DFT results

1. diamond (C), Co$_\text{C}$, charge -1, spin 1, about C3v symmetry, nucleus: C with 4 C at 1.52 to 1.55 Å, 3.91 Å from the atom with the most spin, mean of 6 alike: DD-PBE0 on HSE06 geometries carbon-13 contact hyperfine coupling 12.1 MHz, dipolar part of the ¹³C hyperfine interaction, (A∥ − A$_{iso}$)/2 1.25 MHz, ∫(ρ↑ − ρ↓) dV over the atom's Voronoi cell 0.019 electrons
2. 4H-SiC [P63mc], Ga on Si's site next to interstitial O, 4H polytype, charge 0, spin 1/2, on the quasi-cubic site of Si, about Cs symmetry, nucleus: C with 4 Si at 1.86 to 1.90 Å, 2.83 Å from the atom with the most spin, mean of 2 alike: r²SCAN on HSE06 geometries (remark: in a test radical the isotropic part was over 25% off the all-electron value) carbon-13 contact hyperfine coupling 22.7 MHz, dipolar part of the ¹³C hyperfine interaction, (A∥ − A$_{iso}$)/2 4.02 MHz